First-principles data

Q: What does HISS give for a regular Al atom (as a self-trapping site) near the interface of amorphous Al2O3 on amorphous InGa3Zn2O8 (interface 1, depth 1.8 Å into a-Al<sub>2</sub>O<sub>3</sub>, 4 oxygen neighbors) (remark: one site in one model; shallow levels aren't counted)?
A: The stable charge state across the a-InGa<sub>3</sub>Zn<sub>2</sub>O<sub>8</sub> band gap is 0.00 e.